Simulation summary

We ran transition-state theory on r2SCAN+rVV10 (no better than guessing on published processes) on the initial uptake of SiH3(NSi2H6) after the inhibitor (dimethylamino)trimethylsilane (100 Pa; a layer with a one-molecule gap in each cell wherever it stays) on bare W(110) surface versus an amorphous Si3N4 surface with 4.3 NH2 per nm² and 4.3 NH per nm² (partial pressure of the precursor: 10 Pa) (remark: this method missed its lab check on sticking probabilities; first steps on ideal surfaces, not a film's selectivity; one patch of a glass that a learned potential made; the slab has a lower form; this approach missed its lab check on selectivity; uptake on Si3N4 may be too low; uptake on W(110) may be too high) and found that its orders of magnitude by which uptake on W(110) is faster than on Si3N4 at 150 °C is 9.0, its orders of magnitude by which uptake on W(110) is faster than on Si3N4 at 250 °C is 8.3 and its orders of magnitude by which uptake on W(110) is faster than on Si3N4 at 350 °C is 7.8.